Task: estimate the AM05 result for CuAlSeTe (I212121) (remark: doubtful: it includes the strain energy of another functional's geometry).
Answer: energy of formation -0.38 eV/atom

Q: What does SCAN+rVV10 give for HfTi<sub>2</sub>Te<sub>6</sub> (P-31m) (remark: doubtful: it includes the strain energy of another functional's geometry)?
A: The energy of formation is -0.78 eV/atom.

Q: What does WC give for AgF<sub>2</sub>H (R-3m) (remark: doubtful: it includes the strain energy of another functional's geometry)?
A: The energy of formation is -1.27 eV/atom.

Task: estimate the optPBE-vdW result for PtAgGa<sub>2</sub> (Pmc2<sub>1</sub>).
Answer: energy of formation -0.32 eV/atom

Q: What does HSE06 give for Pt<sub>3</sub>S<sub>2</sub>Se<sub>2</sub>Te<sub>2</sub> (Cm) (remark: doubtful: it includes the strain energy of another functional's geometry)?
A: The energy of formation is -0.42 eV/atom.

Q: What does HSE06 give for ScRh4Ga3 (R-3m) (remark: doubtful: it includes the strain energy of another functional's geometry)?
A: The energy of formation is -1.10 eV/atom.

Task: estimate the PBEsol+D3(BJ) result for La<sub>2</sub>Zn<sub>6</sub>SiGe (Amm2) (remark: doubtful: it includes the strain energy of another functional's geometry).
Answer: energy of formation -0.48 eV/atom

Q: What does r²SCAN+D3(BJ) give for LaYMg<sub>5</sub>Cd (P4/mmm)?
A: The energy of formation is -0.15 eV/atom.

Task: estimate the PBEsol result for BaSr<sub>3</sub>Zn<sub>8</sub>Al<sub>2</sub>Sn<sub>6</sub> (Fmm2).
Answer: energy of formation -0.37 eV/atom

Q: What does N12 give for SrCu2Se2 (P-3m1) (remark: doubtful: it includes the strain energy of another functional's geometry)?
A: The energy of formation is -0.75 eV/atom.

Q: What does PBEsol give for strontium trisulfide (SrS<sub>3</sub>) (Aea2)?
A: The energy of formation is -1.08 eV/atom.

Task: estimate the r²SCAN result for ordered Ag₂CdGeSe₀.₅S₀.₅Te₃ (#6).
Answer: energy of formation -0.24 eV/atom